Simulation summary

When SiHOC(CH3)(CHC(CH3)(O)) on Mo(321) is calculated with rev-vdW-DF2, the closest C(ads)–Mo(surf) contact is 2.41 Å, the closest O(ads)–Mo(surf) contact is 2.12 Å, the closest H(ads)–Mo(surf) contact is 1.87 Å, the closest Si(ads)–Mo(surf) contact is 2.44 Å, the longest C-C bond length in the adsorbate is 1.51 Å and the longest carbon-oxygen bond length in the adsorbate is 1.44 Å.
When CHCHCHCC bound to the (001) face of β-Mo2N terminated by both molybdenum and nitrogen is calculated with rev-vdW-DF2, the closest C(ads)–Mo(surf) contact is 2.12 Å, the longest C-C bond length in the adsorbate is 1.47 Å and the C–H bond distance in the adsorbate is 1.10 Å.